amorphous In-Ga-Zn-O (In:Ga:Zn = 1:1:2), O atom (bonded to 1 In and 2 Ga at 1.83 to 2.11 Å), defect-free, quenched sample 4 | HSE06 on r2SCAN geometries (remark: such values missed their lab check; a learned potential made the glass) | nuclear quadrupole coupling constant C_Q of ¹⁷O 6.36 MHz
CN⁺ formation from gaseous ICN⁺ by neutral loss of I, parent molecule: cyanogen iodide | ωB97M-V//ωB97X-D3(BJ) (remark: not checked against measurements) | dissociation energy D_0 6.58 eV
interstitial Si in amorphous Ru70Ta30, relaxed from the largest voids, mean over sites | RPBE on r2SCAN geometries (remark: not checked against measurements; a learned potential made the glass; other atoms move most in some hops) | saddle-point solution energy of the lowest-barrier hop vs. bulk Si -0.19 eV
interstitial Cs in amorphous InGaZnO4, charge +1, Fermi level at mid-gap, mean over cells' lowest sites | PBEsol on r2SCAN geometries (remark: not checked against measurements; a learned potential made the glass) | insertion energy relative to bulk Cs -1.43 eV | solution energy relative to an isolated Cs atom -2.20 eV
two-atom system of uncharged K and Pb in free space, lowest electronic state found, relative to the separate atoms | scalar-relativistic Hartree-Fock (remark: not checked against measurements) | pair interaction energy at an interatomic distance of 0.7 Å 743.0 eV | pair interaction energy at an interatomic distance of 0.8 Å 455.8 eV | pair interaction energy at an interatomic distance of 0.9 Å 292.2 eV
the gas-phase ion-pair formation e⁻ + TiCpF3 → TiF3⁻ + Cp⁺ + e⁻ | r2SCAN-D4//ωB97X-D3(BJ) (remark: not checked against measurements) | thermochemical reaction threshold ΔE(0 K) 10.61 eV
non-crystalline InGaZnO4 formed by cooling at 270 kelvin per picosecond, O atom (bonded to 4 In; 3.60 Å from the defect) at interstitial H (charge +1; as a hydroxyl; nearest metals Zn at 2.4 Å, In at 2.6 Å, Ga at 2.6 Å, In at 2.8 Å and In at 2.9 Å) | HSE06 on r2SCAN geometries (remark: such values missed their lab check; a learned potential made the glass) | nuclear quadrupole coupling constant C_Q of ¹⁷O -3.90 MHz
an isolated pair of neutral He and Se atoms, lowest electronic state found, spin-unrestricted | scalar-relativistic r2SCAN | spin-squared expectation value ⟨S²⟩ at 0.07 Å 0.00 | spin-squared expectation value ⟨S²⟩ at 0.1 Å 0.00 | spin-squared expectation value ⟨S²⟩ at 0.125 Å 0.00 | spin-squared expectation value ⟨S²⟩ at 0.15 Å 0.00 | spin-squared expectation value ⟨S²⟩ at 0.2 Å 0.00 | spin-squared expectation value ⟨S²⟩ at 0.25 Å 0.00
amorphous In-Ga-Zn-O (In:Ga:Zn = 1:3:2), O atom (bonded to 3 Ga and 1 Zn; 3.05 Å from the defect) at an O vacancy (charge +2; the missing O was bonded to 2 In, 1 Ga and 1 Zn; nearest metals In at 2.1 Å, Ga at 2.2 Å, Zn at 2.5 Å, Zn at 3.6 Å and In at 3.6 Å) | LAK on r2SCAN geometries (remark: such values missed their lab check; a learned potential made the glass) | nuclear quadrupole coupling constant C_Q of ¹⁷O -3.67 MHz
magnesium-doped wurtzite ZnO (50% of cation sites), (0001) film at +1% biaxial strain, one quasi-random Zn24Mg24O48 cell, uniform polarization reversal through the layered hexagonal structure | GGA-PBEsol (remark: not checked against measurements) | ΔE_sw (switching barrier) 119.2 meV per formula unit | reaction energy of polarization switching, E_final − E_initial, without dopant rearrangement 0.0 meV per formula unit
aqueous cleavage of the Si-C bond of Si(OH)3-CH2Cl (a cluster model of a low-k film, as made or after a plasma) by acid hydrolysis with H3O⁺, 3 further explicit waters, etchant at 1 mol/L, direct path with no adduct | PBE0-D3(BJ)/SMD//B3LYP-D4 (remark: this method missed its lab check; the change with temperature is unreliable; probably too high, as the hydronium must stay beside the bond) | log10 of the per-bond transition state theory rate in s⁻¹ at 80 °C in 1 M etchant -17.6 | log10 of the per-bond transition state theory rate in s⁻¹ at 160 °C in 1 M etchant -13.9
YPdGa in Pnma, orthorhombic, r2SCAN structure, axes b < a < c | HSE | ρ₀λ product along a (constant mean free path approximation) 13.5 ×10⁻¹⁶ Ω m² | ρ₀λ product along b (constant mean free path approximation) 14.1 ×10⁻¹⁶ Ω m² | c-axis ρ₀λ figure of merit in the constant-mean-free-path approximation 25.8 ×10⁻¹⁶ Ω m² | ρλ (constant λ, from direction-averaged σ) 16.3 ×10⁻¹⁶ Ω m²